crystal, space group, case, functional, result
As2S3, P-1, "freestanding sheet, thickness 1 layer", LDA, ionization energy 5.51 eV
In2BiTe3, P-3m1, "(10-10) surface, 11.5 Å film", PBE, electron work function 3.92 eV